Calculated properties

crystal	symmetry	case	functional	calculated band gap [eV]
GaBP2	R3m	+2% biaxial strain in the (0001) plane, other dimensions held	LDA	0.60